First-principles data

At the GGA-PBEsol level, a (111) film of Ag3ZnIn8 (about 11 Å thick) (remark: doubtful) shows a density of states within about 0.2 eV of the Fermi level of 0.430 states/eV per atom.
At the TM level, the (100) YAu$_2$Al$_2$ surface (space group I4/mmm) (t$_{film}$ = 8.2 Å) (remark: doubtful) shows a density of states within about 0.2 eV of the Fermi level of 0.574 states/eV per atom.
At the HISS level, the (010) Zr$_3$C$_2$O surface (space group C2/m) (t$_{film}$ = 4.9 Å) shows a density of states within about 0.2 eV of the Fermi level of 0.206 states/eV per atom.
According to HSEsol, a (110) film of Pd$_3$Te (thickness ≈ 14 Å, Pt substituted for the outermost Pd) (remark: doubtful: the cells may differ in a second way, such as a distortion that only some of them made, so their differences needn't come from the stated change) has a density of states within about 0.2 eV of the Fermi level of 0.406 states/eV per atom.
According to HISS, the (11$\bar{2}$0) Pt$_3$Pd$_2$Zn$_4$ surface (space group P$\bar{3}$m1) (t$_{film}$ = 8.5 Å) has a density of states within about 0.2 eV of the Fermi level of 0.229 states/eV per atom.
According to r²SCAN, the (100) LaRuIrP$_2$ surface (space group P4/nmm) (t$_{film}$ = 8.4 Å) has a density of states within about 0.2 eV of the Fermi level of 0.542 states/eV per atom.
At the LDA level, the (10$\bar{1}$1) Fe$_3$Al surface (space group P6$_3$/mmc) (t$_{film}$ = 9.0 Å) shows a density of states within about 0.2 eV of the Fermi level of 0.876 states/eV per atom, a spin polarisation near the Fermi level of -49.31 % and a largest spin moment on one atom of 2.799 μB.
At the r²SCAN level, the (110) Sc$_5$Al$_3$ surface (space group P4/mmm) (t$_{film}$ = 11.0 Å) shows a density of states within about 0.2 eV of the Fermi level of 1.030 states/eV per atom.
According to LDA, the (001) TiVSn surface (space group I4/mmm) (t$_{film}$ = 7.1 Å) has a density of states within about 0.2 eV of the Fermi level of 0.863 states/eV per atom.
According to GGA-PBEsol, the (010) Si$_2$CGe surface (space group C2/m) (t$_{film}$ = 7.0 Å) has a density of states within about 0.2 eV of the Fermi level of 0.141 states/eV per atom.
According to HSE, the (10$\bar{1}$1) YbHg$_2$ surface (space group P6/mmm) (t$_{film}$ = 10.6 Å) (remark: doubtful) has a density of states within about 0.2 eV of the Fermi level of 0.589 states/eV per atom.
According to HSE12s, the (10$\bar{1}$1) Rh$_4$Cu surface (space group R$\bar{3}$m) (t$_{film}$ = 6.9 Å) has a density of states within about 0.2 eV of the Fermi level of 0.784 states/eV per atom.
According to LDA, InGa2B2Sb5 (space group R3m) has a density of states within about 0.2 eV of the Fermi level of 0.087 states/eV per atom.
According to HSE, the (101) NiCu$_4$Al$_5$ surface (space group P4/mmm) (t$_{film}$ = 5.8 Å) (remark: doubtful) has a density of states within about 0.2 eV of the Fermi level of 0.318 states/eV per atom.
According to AM05, the (100) BaPdSi$_3$ surface (space group I4mm) (t$_{film}$ = 6.6 Å) has a density of states within about 0.2 eV of the Fermi level of 0.561 states/eV per atom.
According to r2SCAN+rVV10, a sheet of PtTa$_2$Se$_6$ (space group C2/m) (layer count 2) has a density of states within about 0.2 eV of the Fermi level of 0.153 states/eV per atom.
According to r²SCAN, the (010) CoPt$_3$Ni$_3$ surface (space group Imm2) (t$_{film}$ = 5.4 Å) has a density of states within about 0.2 eV of the Fermi level of 0.957 states/eV per atom, a spin polarisation near the Fermi level of -59.77 % and a largest spin moment on one atom of 2.202 μB.
At the r2SCAN+rVV10 level, the (110) MnRu$_2$Sn surface (space group Fm$\bar{3}$m) (t$_{film}$ = 4.3 Å) (remark: not the ground state; doubtful) shows a density of states within about 0.2 eV of the Fermi level of 0.793 states/eV per atom, a spin polarisation near the Fermi level of 37.76 % and a largest spin moment on one atom of 4.058 μB.
According to r2SCAN+SOC, the (110) surface of Y3Au2Zn3 (space group Cmcm) (8.1 Å film) has a density of states within about 0.2 eV of the Fermi level of 0.746 states/eV per atom.
According to HSE, the (110) surface of RhAu8 (space group I4/mmm) (12.1 Å film) has a density of states within about 0.2 eV of the Fermi level of 0.309 states/eV per atom.
According to r2SCAN+SOC, the (101) Ta$_2$Ru surface (space group P4/mmm) (t$_{film}$ = 12.1 Å) has a density of states within about 0.2 eV of the Fermi level of 0.845 states/eV per atom.
At the r²SCAN level, the (110) Hf$_3$RuPd$_2$ surface (space group P4/mmm) (t$_{film}$ = 4.5 Å) shows a density of states within about 0.2 eV of the Fermi level of 0.739 states/eV per atom.
At the r²SCAN level, a (110) film of WIr$_2$Al (thickness ≈ 10 Å, Ni substituted for the outermost Al) shows a density of states within about 0.2 eV of the Fermi level of 0.715 states/eV per atom.
At the r²SCAN level, a (101) film of Zr$_3$Fe$_2$Au (~9 Å thick, indexed on the ordered crystal's axes, outermost Fe replaced by Co) shows a density of states within about 0.2 eV of the Fermi level of 0.779 states/eV per atom, a spin polarisation near the Fermi level of 9.52 % and a largest spin moment on one atom of 2.230 μB.